Calculated properties

Crystal & Space group & Method & Bulk modulus [GPa] \\
\hline
K$_2$Te$_5$ & Cmcm & r2SCAN+rVV10 & 21 \\